Formula  System  Method  Remark  Core-level Al 2p3/2 binding-energy shift (relative to the substrate's own line) [eV]
bare α-Al₂O₃ (0001) substrate  surface Al atom (bonded to 6 O; 0.7 Å below the adsorbate-free surface's top heavy atom) beside reacted HCOOH (split into CHO2 (on Al) and H (on O)), adsorption density 0.73 nm⁻²  HSE06 ΔSCF on r2SCAN+rVV10 geometries  other products may be lower  0.09